Q: What does optB86b-vdW give for NbFe5 (F-43m, cubic) (pressure: 6 GPa)?
A: The volume is 11.8 Å³ per atom.

Task: estimate the optB86b-vdW result for Ta2Ga (I4/mmm, tetragonal).
Answer: density of states within about 0.2 eV of the Fermi level 0.803 states/eV per atom and mean Fermi velocity 3.166 10⁵ m/s